At the ωB97X-D3(BJ) level, the gas-phase oxidative addition PtCl2(CO) + N2H4 → Pt(NH2)2Cl2(CO) shows a Hirshfeld charge on the Pt in the product of 0.55 e.